Computed values

| formula | space group | system | theory | average DOS within approximately ±0.4 eV of the Fermi level [states/eV per atom] |
|---|---|---|---|---|
| Mo2GaB | P6_3/mmc, No. 194 | neutral B-on-Ga antisite defect, simulation box of 32 atoms | DFT (r2SCAN) | 0.448 |
| Zr3TiN4 | Cmmm | neutral N vacancy (next to 1 Ti and 5 Zr), 32-atom cell | r2SCAN+SOC | 0.368 |
| Zr5Sn3Si | P6_3/mcm, No. 193 | As incorporated on the Si sublattice, 1 of 4 replaced | DFT (r2SCAN) | 0.529 |
| Pt2Cu3 | P4_2/m, No. 84 | Ga incorporated on the Pt sublattice, 1 of 12 replaced | hybrid DFT (HSE06) | 0.298 |